| Compound | Symmetry | Case | Functional | Remark | Calculated electronic band gap [eV] |
|---|---|---|---|---|---|
| LiVS3 | P1, triclinic | - | PBEsol+DMFT | - | 1.06 |
| TaNb2P3 | I41md, tetragonal | - | HSE06 hybrid DFT | - | 0.00 |
| SrGaInS4 | P4/nbm | - | r2SCAN meta-GGA | - | 2.76 |
| GaAl4N2P3 | I-4m2, tetragonal | -1.6% (001) biaxial strain | r2SCAN meta-GGA | doubtful: the gap is so narrow that the bands may be crossed or inverted | 0.02 |
| Cs3Li2Cl5 | Imm2, orthorhombic | keeping the Cs3Li2Br5 lattice | r²SCANh+SOC | - | 5.87 |
| CuHg2BS4 | I-4, tetragonal | - | vdW-DF-cx+U | - | 0.63 |
| BaRh | P63/mmc, hexagonal | - | optB86b-vdW | - | 0.00 |
| KMgCuSe2 | P2/c, monoclinic | external pressure of 6 GPa | DFT-LDA | - | 1.54 |